Simulation summary

optB88-vdW on rev-vdW-DF2 geometries gives an ordered monolayer of the phosphonic acid C11H26NO3P (R-PO(OH)2 → RPO3H* + ½ H2, R = 11-aminoundecyl) on clean W(110) (molecules packed at 4.04 per nm², 2 to a cell) (remark: not checked against measurements) a monolayer formation energy per molecule from the uncoated substrate and the vapor (negative values favorable) of -4.09 eV. r2SCAN meta-GGA predicts that Ru solutes at the symmetric Σ11 (332)[1-10] tilt boundary in fcc Cu (solute coverage 0.83 atoms/nm²) (remark: this method missed its lab check) has a lowest segregation energy E_seg,min with respect to the most stable solute site in bulk Cu (negative if bound) of -0.06 eV. ωB97M-V//r2SCAN+rVV10 gives the etch step (*F)(*PF)GaF2 → the surface without it + GaF3(g) (GaF3 leaving; once the site has reacted with 3 F2) on bare GaP(110) (1.25 nm² cell) (remark: not checked against measurements) a reaction energy to the separated products of 1.81 eV and an E_des of the gaseous product of 1.86 eV. r2SCAN meta-GGA predicts that the (O_C–N_C) defect complex in 4H-silicon carbide (C h site and C k site, spin polarization 1 μB at q=0, 0 μB at q=-1, metastable atomic arrangement at q=0) (remark: one charge is never the lowest (negative U); it has rearranged away from the named sites; one vibration describes it poorly; such barriers missed their lab check, and real ones can be far lower) has an electron capture barrier E_b (classical, CCD, initial charge state q = 0) of 0.21 eV. PBEsol on HSE06 geometries gives the (Vac_N–Ca_Ga) defect complex in wurtzite gallium nitride (space group P6_3mc) (charge +1, spin 1/2, about Cs symmetry, nucleus: Ga with 4 N at 1.92 to 1.99 Å, 5.31 Å from the atom with the most spin, mean of 2 alike) (remark: rough, as it's sensitive to the k-mesh; the isotropic part lacks core polarization) an isotropic hf interaction constant a of ⁶⁹Ga of 30.0 MHz and a ⁶⁹Ga anisotropic hyperfine parameter b (A∥ = a + 2b) of 1.61 MHz. HSE06 hybrid DFT predicts that F on O's site next to Ti on Mg's site in MgO (space group Fm-3m) (charge 0, spin 3/2, about Cs symmetry, nucleus: O with 5 Mg at 2.00 to 2.11 Å and 1 Ti at 2.22 Å, 2.22 Å from the atom with the most spin, mean of 2 alike) has a ¹⁷O A_iso of -6.92 MHz, an anisotropic part b of the ¹⁷O hyperfine interaction (A∥ = a_iso + 2b) of 1.61 MHz, a ¹⁷O quadrupole coupling constant of -0.22 MHz, a nuclear quadrupole coupling asymmetry η of 0.67, a spin-up minus spin-down electron count in the atom's Voronoi cell of 0.083 electrons and a s-projected spin magnetization within the atom's PAW sphere of 0.002 electrons. optB88-vdW//rev-vdW-DF2 predicts that the NH3* → NH2* + H* step on an Ru(10-15) slab with 1.2 chd per nm² already adsorbed (1.69 nm² cell, chd: 1,3-cyclohexadiene) (remark: the same calculation in rev-vdW-DF2 missed its lab check on clean surfaces' barriers) has a transition-state energy relative to the adsorbed reactant of 1.02 eV and a reverse activation barrier from the separately adsorbed products of 1.63 eV. r2SCAN meta-GGA gives Cl on O's site in amorphous Ga-Zn oxide (Ga:Zn = 1:2) (at an O site originally bonded to Ga at 1.85 Å, Zn at 2.01 Å, Zn at 2.01 Å, Zn at 2.10 Å, Fermi level at the conduction band minimum, against ½Cl2 and ½O2) (remark: a learned potential made the glass; not checked against measurements; one site in one model; may include the glass's own relaxation; the ion has left its site, so it's more like an interstitial near a neutral vacancy) an energy of formation for charge state -1 of 2.13 eV. PBE0-D3(BJ)/SMD//B3LYP-D4 predicts that the aqueous oxidation of the Si-Si bond of SiH(SiH3)2-SiH3 (a cluster model of silicon) by H2O2 (1 further explicit water, etchant at 1 mol/L, multistep oxidation) (remark: this method missed its lab check) has a ΔG(separated reactants → reactant complex) at 25 °C of 27.7 kJ mol⁻¹, a ΔG‡(TS1) vs. separated reactants (Si–O formation, 25 °C) of 142.1 kJ mol⁻¹, a relative Gibbs energy of the intermediate (bond unbroken, 25 °C, separated reactants = 0) of 134.1 kJ mol⁻¹, a Gibbs free energy change from the free reactants to the second transition state (Si–O bond forms as the Si–Si and O–O bonds break) at 25 °C of 132.1 kJ mol⁻¹ and a ΔG of the product complex vs. separated reactants (25 °C) of -432.0 kJ mol⁻¹. HISS + one-dimensional multiphonon theory with HSE06 coupling gives Co on Al's site in alpha-Al2O3 (space group R-3c) (net spin 3 μB at charge -1 and 2 μB at charge -2) (remark: such values missed their lab check badly, and real capture can be far faster) a direct NMP electron capture cross section, 300 K, charge state -1 of 6.1e-19 cm². r2SCAN molecular dynamics gives a primary N recoil in boron nitride (hexagonal BN structure, atom with 3 B neighbours, 192 atoms at 0 K, lattice from r2SCAN+rVV10, recoil direction [1 -0.27 -0.73 -0.74] (64° from a bond), passing 0.7 Å from the B atom 4.0 Å along the path) a maximum kinetic energy of any atom other than the PKA at a recoil energy of 29.7 eV of 3.1 eV. r2SCAN meta-GGA gives an O atom (of a hydroxyl; neighbours Ga at 2.04 Å (which has 5 O), Zn at 2.19 Å (5 O), In at 2.21 Å (7 O); H at 0.974 Å; 0.97 Å from the defect) at interstitial H (charge +1; as a hydroxyl; nearest metals Zn at 2.3 Å, Ga at 2.4 Å, In at 2.6 Å, Ga at 3.0 Å and In at 3.0 Å) in amorphous In-Ga-Zn oxide (In:Ga:Zn = 3:2:1) (remark: not checked against measurements; a learned potential made the glass; without the cell's charged background, about 0.2 eV higher per unit of positive charge; with the core hole its sign may differ) an initial-state O 1s core-level shift (CLS) from the mean O binding energy in the defect-free film of 0.91 eV and an initial-state chemical shift of the O 1s XPS binding energy from the same atom's defect-free value of 1.49 eV.